At the GW (G0W0@r²SCAN) level, monoclinic SbTeCl (No. 12) (at the lattice parameters of SbSeCl) shows a theoretical bandgap of 0.5 eV.

According to r²SCAN+rVV10, SnZnSeTe (Pmn21) has a theoretical bandgap of 1.2 eV.